Computed values

C5H11PN2F4 (P-1) by HSE06 → calculated minimum vertical gap between the valence and conduction bands 5.01 eV
K2Sn2O3 (I213) by r²SCAN+rVV10 → net spin moment 0.0 μB/atom
Al9Si2O16(BO3) (Cm) by r2SCAN → modulus of rigidity 87 GPa, Young's modulus 224 GPa
lammerite-β (Cu3(AsO4)2) (P2_1/c, monoclinic) by r²SCAN+U → crystal density 5.02 g/cc, decomposition energy (negative if stable) -15 meV/atom [lab value: Cu3(AsO4)2 (synthetic monoclinic P21/c): density = 5.032 g/cm³ (X-ray density from cell)]
MgTi4N5 (C2/m), double counting: following, bands: pbesol, kelvin: 600 by PBEsol+DMFT at 600 K, paramagnetic → energy gap from paramagnetic DMFT 0.0 eV, m*/m_DFT from DMFT 1.18, Sommerfeld coefficient γ per formula unit from DMFT 9.9 mJ/(mol K²), local magnetic moment at long times in dynamical mean-field theory 0.07 Bohr magnetons, equal-time local moment from DMFT 1.407 Bohr magnetons
Ti3Nb3Sn2 (R32) by r2SCAN (remark: the magnetic order is undecided) → largest local moment 0.35 Bohr magnetons, saturation magnetisation μ_0M_s 0.14 T, Fermi-level spin polarization magnitude 9 %, energy advantage of parallel spin alignment over the best alternative arrangement 5 meV per magnetic atom
Fe3Co4Ga (Im-3m, cubic) by r2SCAN → net spin moment 1.9 μB/atom
zinc-blende MgSe (F-43m, cubic), (211) surface by r²SCAN+rVV10 → γ_surf 0.8 J m⁻²